DFT results

[rev-vdW-DF2] (101)-oriented alpha-cristobalite SiO₂ with 4.9 Q3 Si-OH surface sites per nm², band of the Si-O stretch of O bonded to Si and Y (the higher in wavenumber of 2 such; one mode per cell) at the reacting site before the step Y-O-H* + HfCl4 → Y-O-HfCl3* + HCl (earlier: YCp3 binds at O-H and loses Cp as CpH, then H2O replaces the grafted group's Cp with OH, releasing CpH (twice)), lateral cell size 1.6 nm² (remark: one OH had gained or lost an atom beforehand, which the equation doesn't show): mean bond distance of the stretching bonds = 1.596 Å